Simulation summary

crystal & space group & method & result \\
\hline
Sc2MoRu3 & Cmmm & r2SCAN & avg. Bader vol. (Sc) 9.7 Å3; avg. Bader vol. (Mo) 14.4 Å3; avg. Bader vol. (Ru) 20.2 Å3 \\
Nb5Ga2Sn & Fmmm & r2SCAN & avg. Bader vol. (Nb) 16.8 Å3; avg. Bader vol. (Ga) 17.2 Å3; avg. Bader vol. (Sn) 22.6 Å3 \\
Ce3MnBi5 & P63/mcm & r2SCAN+rVV10 & avg. Bader vol. (Ce) 23.0 Å3; avg. Bader vol. (Mn) 15.0 Å3; avg. Bader vol. (Bi) 34.8 Å3 \\
RbNi2Se3 & R-3m & r2SCAN & avg. Bader vol. (Rb) 28.9 Å3; avg. Bader vol. (Ni) 13.3 Å3; avg. Bader vol. (Se) 29.7 Å3 \\
CrMnPd14 & P4/mmm & r2SCAN & avg. Bader vol. (Cr) 10.5 Å3; avg. Bader vol. (Mn) 10.6 Å3; avg. Bader vol. (Pd) 15.5 Å3 \\
Cs13Rb & R-3 & r2SCAN & avg. Bader vol. (Cs) 117.7 Å3; avg. Bader vol. (Rb) 173.9 Å3 \\
K2Cd(SeO3)2 & R-3m & r2SCAN & avg. Bader vol. (K) 19.0 Å3; avg. Bader vol. (Cd) 14.4 Å3; avg. Bader vol. (Se) 15.2 Å3; avg. Bader vol. (O) 15.7 Å3 \\
MnPd3Zn & Cmcm & r2SCAN & avg. Bader vol. (Mn) 10.7 Å3; avg. Bader vol. (Pd) 16.8 Å3; avg. Bader vol. (Zn) 11.4 Å3 \\
NiPd2Zn3 & P-3m1 & r2SCAN & avg. Bader vol. (Ni) 12.7 Å3; avg. Bader vol. (Pd) 16.5 Å3; avg. Bader vol. (Zn) 11.2 Å3 \\
Fr2C2O4·H2O & C2/c & r2SCAN & avg. Bader vol. (Fr) 40.3 Å3; avg. Bader vol. (H) 2.0 Å3; avg. Bader vol. (C) 5.6 Å3; avg. Bader vol. (O) 18.5 Å3 \\
Sc2Ag4Zn3 & Fmmm & r2SCAN & avg. Bader vol. (Sc) 11.9 Å3; avg. Bader vol. (Ag) 20.3 Å3; avg. Bader vol. (Zn) 16.0 Å3 \\
CaZn11Si & C2/m & r2SCAN & avg. Bader vol. (Ca) 13.7 Å3; avg. Bader vol. (Zn) 15.3 Å3; avg. Bader vol. (Si) 18.4 Å3 \\